Calculated properties

With r²SCAN, we obtain for an O atom (bonded to 3 In and 1 Ga; to 2 In and 1 Ga without the defect; 3.21 Å from the defect) at an O vacancy (charge 0; the missing O was bonded to 2 In, 1 Ga and 1 Zn; nearest metals Zn at 1.5 Å, Ga at 1.6 Å, In at 2.7 Å, In at 2.7 Å and Zn at 3.2 Å) in amorphous indium gallium zinc oxide with an atomic ratio of In:Ga:Zn = 2:1:2 (remark: such values missed their lab check; a learned potential made the glass) a quadrupole coupling C_Q of ¹⁷O of 3.13 MHz and a field-gradient asymmetry η of 0.39.